DFT results

r²SCAN-D4//ωB97X-D3(BJ) run on gaseous W(CO)(PH3), name: carbonyl(phosphine)tungsten finished: electronic energy of the S = 2 state relative to the S = 1 state = 0.20 eV